Calculated properties

Formula; Symmetry; Case; Theory; Remark; top zone-centre optical mode [cm-1]
InHfZr2N4; P2/m; -; HSE06; without LO-TO splitting; 582
TiCoNiZn; F-43m; -; HSE06; without LO-TO splitting; 267
BaCa3Ge4O12; Pm; -; rigid-ion Morse (force field); "doubtful; without LO-TO splitting"; 951
AgVF6; R-3; -; PET-MAD-S 1.6+D3(BJ) (machine-learned potential); without LO-TO splitting; 638
Pd4AuCuSn2; Pmmm; biaxially strained by -4.5% in the (001) plane; GGA-PBEsol; without LO-TO splitting; 239
TiRu6Si5; Cmmm; -; MACE-MPA-0 (machine-learned potential); without LO-TO splitting; 414
Ga4Al2As3P3; P3m1; -; PET-OMAD-S (machine-learned potential); without LO-TO splitting; 441
TaWAl10; P312; -; EAM (force field); without LO-TO splitting; 285
Rb2CuRhF6; Fm-3m; -; PET-MAD-S 1.6+D3(BJ) (machine-learned potential); without LO-TO splitting; 462
Pb3SnS3Se; R3m; -; PET-OMAD-S (machine-learned potential); without LO-TO splitting; 217
Hg3ZnS4; Amm2; -; PET-MAD-S 1.6 (machine-learned potential); without LO-TO splitting; 300
Pb6S2SeTe3; C2/m; -; SevenNet-0 (machine-learned potential); without LO-TO splitting; 145
CuGa2AsS2; I-4m2; -; PET-MAD-S 1.6 (machine-learned potential); without LO-TO splitting; 334
CaPdCu; Imma; -; SevenNet-0 (machine-learned potential); without LO-TO splitting; 237
Cu2HfP2; P-3m1; -; GGA-PBEsol; without LO-TO splitting; 357
MgB2S4; I4/m; -; SevenNet-l3i5 (machine-learned potential); without LO-TO splitting; 700
PbHfSiO5; C2/c; -; MACE-MPA-0 (machine-learned potential); without LO-TO splitting; 902
CdSnSeTe; -; 2D form, in-plane strain: -1%, biaxial; LDA; "doubtful: the smearing may have much effect on the result; without LO-TO splitting"; 187
Al2Ti2O7; C2/c; -; rigid-ion Morse (force field); without LO-TO splitting; 955
Sc4RhCu3; P4/mmm; -; GGA-PBEsol; without LO-TO splitting; 268
BaCaMg4As4; Cmme; -; PET-MAD-S 1.6 (machine-learned potential); without LO-TO splitting; 375
C8H6I4; P-1; -; PET-OMAD-S+D3(BJ) (machine-learned potential); without LO-TO splitting; 3064
MnAl6Ge2; P-62m; -; MACE-MPA-0 (machine-learned potential); without LO-TO splitting; 307
PbHgSe2; Pmc21; -; GGA-PBEsol; without LO-TO splitting; 182